First-principles data

FeRh3Ga2 in P4/mmm, #123 by r2SCAN => 3d orbital population per Fe atom (occupied states) 6.4, centre of gravity of the occupied Fe 3d states with respect to the Fermi energy -4.04 eV, 4d orbital population per Rh atom (occupied states) 8.4, centre of gravity of the occupied Rh 4d states with respect to the Fermi energy -3.22 eV, 4s orbital population per Ga atom (occupied states) 1.0, centre of gravity of the occupied Ga 4s states with respect to the Fermi energy -8.18 eV
Ta2NbPt in P42/mmc, #131 by r2SCAN => 5d orbital population per Ta atom (occupied states) 4.0, centre of gravity of the occupied Ta 5d states with respect to the Fermi energy -2.61 eV, 4d orbital population per Nb atom (occupied states) 4.3, centre of gravity of the occupied Nb 4d states with respect to the Fermi energy -2.52 eV, 5d orbital population per Pt atom (occupied states) 8.7, centre of gravity of the occupied Pt 5d states with respect to the Fermi energy -4.62 eV
ScMgPd4In2 in R-3m, #166 by r2SCAN => 3d orbital population per Sc atom (occupied states) 1.7, centre of gravity of the occupied Sc 3d states with respect to the Fermi energy -2.72 eV, 4d orbital population per Pd atom (occupied states) 9.4, centre of gravity of the occupied Pd 4d states with respect to the Fermi energy -3.33 eV, 5s orbital population per In atom (occupied states) 1.2, centre of gravity of the occupied In 5s states with respect to the Fermi energy -6.35 eV
EuYTl2 in P4/mmm, #123 by r2SCAN => 5d orbital population per Eu atom (occupied states) 1.5, centre of gravity of the occupied Eu 5d states with respect to the Fermi energy -2.70 eV, 4f orbital population per Eu atom (occupied states) 6.9, centre of gravity of the occupied Eu 4f states with respect to the Fermi energy -0.49 eV, 4d orbital population per Y atom (occupied states) 1.9, centre of gravity of the occupied Y 4d states with respect to the Fermi energy -2.09 eV
Cs2HfBrCl5 in I4mm, #107 by r²SCAN+rVV10 => 5p orbital population per Cs atom (occupied states) 6.0, occupied Cs 5p band centre relative to the VBM -6.11 eV, 5d orbital population per Hf atom (occupied states) 2.4, 4p orbital population per Br atom (occupied states) 5.5, occupied Br 4p band centre relative to the VBM -0.90 eV, 3p orbital population per Cl atom (occupied states) 5.5
ZrFeCoSn in F-43m, #216 by r2SCAN => 5s orbital population per Sn atom (occupied states) 1.3, centre of gravity of the occupied Sn 5s states with respect to the Fermi energy -8.77 eV, 5p orbital population per Sn atom (occupied states) 3.1, centre of gravity of the occupied Sn 5p states with respect to the Fermi energy -3.85 eV
LaAl3(BO3)4 in R32 by r2SCAN => 5d orbital population per La atom (occupied states) 1.1, occupied La 5d band centre relative to the VBM -3.27 eV, 4f orbital population per La atom (occupied states) 0.2, occupied La 4f band centre relative to the VBM -2.19 eV, 3p orbital population per Al atom (occupied states) 0.7, occupied Al 3p band centre relative to the VBM -4.71 eV
Sr2Au4Al3Ge in P-4m2 by r2SCAN => 5d orbital population per Au atom (occupied states) 9.6, centre of gravity of the occupied Au 5d states with respect to the Fermi energy -5.39 eV, 3p orbital population per Al atom (occupied states) 2.5, centre of gravity of the occupied Al 3p states with respect to the Fermi energy -3.08 eV, 4s orbital population per Ge atom (occupied states) 1.6, centre of gravity of the occupied Ge 4s states with respect to the Fermi energy -8.61 eV
BaY2Ni4Ga2 in C2/m, #12 by r2SCAN => 5p orbital population per Ba atom (occupied states) 5.9, centre of gravity of the occupied Ba 5p states with respect to the Fermi energy -13.55 eV, 4d orbital population per Y atom (occupied states) 2.1, centre of gravity of the occupied Y 4d states with respect to the Fermi energy -2.11 eV, 3d orbital population per Ni atom (occupied states) 8.9, centre of gravity of the occupied Ni 3d states with respect to the Fermi energy -1.83 eV
Ta5Nb3 in P4/mmm, #123 by r2SCAN => 5d orbital population per Ta atom (occupied states) 4.0, centre of gravity of the occupied Ta 5d states with respect to the Fermi energy -1.67 eV, 4d orbital population per Nb atom (occupied states) 4.3, centre of gravity of the occupied Nb 4d states with respect to the Fermi energy -1.69 eV
Cs2SnTe2Se in C2/m, #12 by r²SCAN+rVV10 => 5p orbital population per Cs atom (occupied states) 6.0, occupied Cs 5p band centre relative to the VBM -8.03 eV, 5s orbital population per Sn atom (occupied states) 1.3, occupied Sn 5s band centre relative to the VBM -7.50 eV, 5p orbital population per Sn atom (occupied states) 2.2, 5s orbital population per Te atom (occupied states) 1.8
CsAgPS3 in C2/m, #12 by r²SCAN+rVV10 => 5p orbital population per Cs atom (occupied states) 6.0, occupied Cs 5p band centre relative to the VBM -7.20 eV, 4d orbital population per Ag atom (occupied states) 9.8, occupied Ag 4d band centre relative to the VBM -3.29 eV, 3p orbital population per P atom (occupied states) 2.9, 3p orbital population per S atom (occupied states) 4.7
SrTbAl3O7 in Cmm2, #35 by r2SCAN => 5d orbital population per Tb atom (occupied states) 1.1, occupied Tb 5d band centre relative to the VBM -2.20 eV, 3p orbital population per Al atom (occupied states) 0.7, occupied Al 3p band centre relative to the VBM -2.89 eV, 2p orbital population per O atom (occupied states) 5.2, occupied O 2p band centre relative to the VBM -1.83 eV
C6H9ClN2O2 in C2/c, #15 by r²SCAN+rVV10 => 2p orbital population per C atom (occupied states) 2.6, occupied C 2p band centre relative to the VBM -5.05 eV, 1s orbital population per H atom (occupied states) 0.6, occupied H 1s band centre relative to the VBM -5.55 eV, 2p orbital population per O atom (occupied states) 4.4, occupied O 2p band centre relative to the VBM -4.91 eV
Sr19In8N7 in Fm-3m, #225 by r²SCAN+rVV10 => 5s orbital population per In atom (occupied states) 1.4, centre of gravity of the occupied In 5s states with respect to the Fermi energy -5.34 eV, 5p orbital population per In atom (occupied states) 2.8, centre of gravity of the occupied In 5p states with respect to the Fermi energy -1.77 eV, 2p orbital population per N atom (occupied states) 4.8, centre of gravity of the occupied N 2p states with respect to the Fermi energy -1.96 eV
CuSBr in P-3m1, #164 by r²SCAN+rVV10 => 3d orbital population per Cu atom (occupied states) 9.6, centre of gravity of the occupied Cu 3d states with respect to the Fermi energy -2.46 eV, 3p orbital population per S atom (occupied states) 4.3, 4p orbital population per Br atom (occupied states) 5.4, centre of gravity of the occupied Br 4p states with respect to the Fermi energy -2.92 eV
CePaSe3 in Pnma by r²SCAN+rVV10 => 4p orbital population per Se atom (occupied states) 4.4, centre of gravity of the occupied Se 4p states with respect to the Fermi energy -3.87 eV
In3VO6 in R-3, #148 by r²SCAN+U => 2p orbital population per O atom (occupied states) 5.0, occupied O 2p band centre relative to the VBM -3.99 eV
FrBi(CO3)2 in C2/c by r2SCAN => 6s orbital population per Bi atom (occupied states) 1.9, occupied Bi 6s band centre relative to the VBM -8.26 eV, 6p orbital population per Bi atom (occupied states) 1.3, occupied Bi 6p band centre relative to the VBM -4.02 eV, 2p orbital population per C atom (occupied states) 1.4, occupied C 2p band centre relative to the VBM -5.72 eV
AgPd(SO4)2 in C2/m, #12 by r2SCAN => 2p orbital population per O atom (occupied states) 4.8, occupied O 2p band centre relative to the VBM -4.20 eV
Hf2ZrPd4Si4 in Immm, #71 by r2SCAN => 3p orbital population per Si atom (occupied states) 3.0, centre of gravity of the occupied Si 3p states with respect to the Fermi energy -3.93 eV
La5RuIn2 in Pbam, #55 by r2SCAN => 5d orbital population per La atom (occupied states) 2.1, centre of gravity of the occupied La 5d states with respect to the Fermi energy -1.37 eV, 4f orbital population per La atom (occupied states) 0.1, centre of gravity of the occupied La 4f states with respect to the Fermi energy -1.23 eV, 4d orbital population per Ru atom (occupied states) 7.4, centre of gravity of the occupied Ru 4d states with respect to the Fermi energy -2.06 eV
C5H12N2O3 in P2/c, #13 by r²SCAN+rVV10 => 2p orbital population per C atom (occupied states) 2.5, occupied C 2p band centre relative to the VBM -5.37 eV, 1s orbital population per H atom (occupied states) 0.6, occupied H 1s band centre relative to the VBM -5.74 eV, 2p orbital population per O atom (occupied states) 4.6, occupied O 2p band centre relative to the VBM -3.31 eV
SrCaAg4In2 in R-3m by r2SCAN => 4d orbital population per Ag atom (occupied states) 9.8, centre of gravity of the occupied Ag 4d states with respect to the Fermi energy -5.11 eV, 5s orbital population per In atom (occupied states) 1.5, centre of gravity of the occupied In 5s states with respect to the Fermi energy -5.72 eV, 5p orbital population per In atom (occupied states) 3.0, centre of gravity of the occupied In 5p states with respect to the Fermi energy -2.12 eV
KOsTeO6 in P312, #149 by r2SCAN => 3p orbital population per K atom (occupied states) 6.0, occupied K 3p band centre relative to the VBM -11.77 eV, 5d orbital population per Os atom (occupied states) 5.2, occupied Os 5d band centre relative to the VBM -4.27 eV, 5s orbital population per Te atom (occupied states) 0.8, occupied Te 5s band centre relative to the VBM -10.29 eV
CaRh2GeSi in I4mm, #107 by r2SCAN => 3p orbital population per Si atom (occupied states) 2.9, centre of gravity of the occupied Si 3p states with respect to the Fermi energy -3.85 eV
Pd2PtSb4 in C2/m, #12 by r2SCAN => 5p orbital population per Sb atom (occupied states) 3.2, centre of gravity of the occupied Sb 5p states with respect to the Fermi energy -3.55 eV
MnPuF6 in Fm-3m, #225 by r²SCAN+U => 3d orbital population per Mn atom (occupied states) 5.1, occupied Mn 3d band centre relative to the VBM -1.89 eV, 6d orbital population per Pu atom (occupied states) 1.1, occupied Pu 6d band centre relative to the VBM -4.85 eV, 5f orbital population per Pu atom (occupied states) 4.7, occupied Pu 5f band centre relative to the VBM -2.05 eV
V12GaSi3 in Pmmm, #47 by r2SCAN => 3d orbital population per V atom (occupied states) 4.0, centre of gravity of the occupied V 3d states with respect to the Fermi energy -1.53 eV, 4s orbital population per Ga atom (occupied states) 1.2, centre of gravity of the occupied Ga 4s states with respect to the Fermi energy -7.33 eV, 4p orbital population per Ga atom (occupied states) 2.8, centre of gravity of the occupied Ga 4p states with respect to the Fermi energy -2.79 eV
SrRhSb2 in Cmcm, #63 by r²SCAN+rVV10 => 4d orbital population per Rh atom (occupied states) 8.6, centre of gravity of the occupied Rh 4d states with respect to the Fermi energy -2.73 eV, 5s orbital population per Sb atom (occupied states) 1.7, centre of gravity of the occupied Sb 5s states with respect to the Fermi energy -9.81 eV, 5p orbital population per Sb atom (occupied states) 3.7, centre of gravity of the occupied Sb 5p states with respect to the Fermi energy -3.31 eV
TiNi2P2 in P-3m1 by r2SCAN => 3d orbital population per Ti atom (occupied states) 3.0, centre of gravity of the occupied Ti 3d states with respect to the Fermi energy -2.47 eV, 3d orbital population per Ni atom (occupied states) 8.8, centre of gravity of the occupied Ni 3d states with respect to the Fermi energy -2.69 eV, 3p orbital population per P atom (occupied states) 3.9, centre of gravity of the occupied P 3p states with respect to the Fermi energy -4.79 eV
ScZr5 in Cmmm, #65 by r2SCAN => 3d orbital population per Sc atom (occupied states) 1.7, centre of gravity of the occupied Sc 3d states with respect to the Fermi energy -1.20 eV, 4d orbital population per Zr atom (occupied states) 3.1, centre of gravity of the occupied Zr 4d states with respect to the Fermi energy -1.34 eV